Within BEEF-vdW, Sr<sub>2</sub>Ir<sub>2</sub>GaSi (space group P4mm) is found to have a volume of 23.6 Å³/atom.
Within SOGGA, Sr<sub>4</sub>Au<sub>4</sub>BiSb (space group P4/m) is found to have a volume of 26.8 Å³/atom.
Ca<sub>2</sub>PdIn (space group P4/mmm) was studied in r²SCAN+SOC, where its volume equals 24.7 Å³/atom.
Within bond-order (force field), CdZn4Te5 (space group I-4) is found to have a volume of 28.6 Å³/atom.